Computed values

DFT (r2SCAN) predicts that In5Ga3N4As4 (space group R3m) has a volume of 19.7 Å³ per atom.

vdW-DF-C09 gives orthorhombic Rh4AgCu (space group Amm2) (remark: doubtful: it includes the strain energy of another functional's geometry) an energy of formation of 0.24 eV per atom.